When Fr2AgBiCl6 in Fm-3m is calculated with PBE0-1/3, the calculated band gap is 4.16 eV.
When Sc6O in P-31m (at 0.5 GPa) is calculated with HSE, the calculated band gap is 0.00 eV.
We ran MS0 on LaIrGe2Si in I4mm and found that its calculated band gap is 0.00 eV.
When 3R-LaCuO2 is calculated with DD-r2SCANH, the calculated band gap is 4.45 eV.
When AgGaSe2 (silver selenogallate) in P42/m is calculated with DD-PBE0, the calculated band gap is 3.56 eV. Experimentally, AgGaSe2 (I-42d) has a band gap of 1.8 eV.
We ran MVS on CaRuCdH6 in Cm (keeping the BaRuCdH6 lattice) and found that its calculated band gap is 1.77 eV.
When Mg3SSe2 in Immm ((001) biaxial strain, ε = +1%) is calculated with DD-RSH-CAM, the calculated band gap is 3.15 eV.
When GeBi4Te7 in P-3m1 (uniaxially strained by -2.4% along [11-20]) is calculated with optB86b-vdW, the calculated band gap is 0.40 eV. Measurements on unstrained GeBi4Te7 (P-3m1) find a band gap of 0.21 eV (electrical resistivity).